Calculations on Sigma-3 (11 11 -7)/(-1 -1 17)[1-10] asymmetric tilt grain boundary in face-centered cubic Cu with RPBE (remark: not checked against measurements) yield a work of separation (W_sep) of 2.05 J m-2.

With DFT-PBEsol, we obtain for [1-100]-tilt (11-27) symmetric grain boundary in hexagonal close-packed hafnium (remark: not checked against measurements; may depend on the cell's size) a work of separation (W_sep) of 3.37 J m-2.

With RPBE, we obtain for the Σ21 (541)[-111] symmetric tilt grain boundary in fcc Rh (remark: not checked against measurements; a lower structure may exist) a work of separation (W_sep) of 2.99 J m-2.

Calculations on [1-100]-tilt (11-21) symmetric grain boundary in hexagonal close-packed zirconium with RPBE (remark: not checked against measurements) yield a work of separation (W_sep) of 2.98 J m-2.